Computed values

When O6SnSrTe(11-22) surface (P312) is calculated with r²SCAN, the surface energy is 1.06 J/m².
We ran r²SCAN on CoFeNi2 (I4/mmm) and found that its bulk modulus is 209 GPa.
When calcium pyroniobate (Ca2Nb2O7) (Cc) is calculated with r2SCANh, the net magnetic moment is 0.00 μB per atom.
When AlNbO3 (C2/m) is calculated with HSE, the computed least direct gap is 1.38 eV.
We ran AMSET (on r2SCAN's bands) on LiGaO2 (P41212) (wavelength: 193, thickness: 1200, diameter: 40, bias: 3, gap: HSE06, bands: semilocal) and found that its mobility of electrons in the photodiode is 153.6 cm²/(V s) and its mobility of holes in the photodiode is 8.6 cm²/(V s).
We ran r2SCAN+rVV10 on Ga4P4SZn (Imm2) and found that its volume is 20.0 Å³ per atom.
We ran r2SCAN+U on FeO16SbTi6 (Pmmm) and found that its shear modulus is 116 GPa and its Young's modulus is 298 GPa.
We ran LDA on CdErHg2(211) surface (Fm-3m) and found that its work function is 4.12 eV.
We ran r²SCAN on lutetium lithium fluoride (LiLuF4) (I4_1/amd) and found that its electronic permittivity is 2.16, its lowest optical vibration at Γ is 73 cm⁻¹ and its highest vibration at Γ, with the longitudinal shift is 709 cm⁻¹.
We ran r²SCAN on AcC2 (I4/mmm) and found that its volume is 19.0 Å³ per atom.
We ran r²SCAN on SiSeS (I41/a) and found that its energy above competing phases is 26 meV/atom.
When As2Se2S (R-3m) is calculated with HSE, the computed least direct gap is 0.86 eV and the computed band gap with spin-orbit coupling is 0.79 eV. In the lab, As2Se2S (amorphous) shows an optical gap of 1.62 eV (298 K, photon energy where absorption coefficient is about 8 cm-1, optical transmission).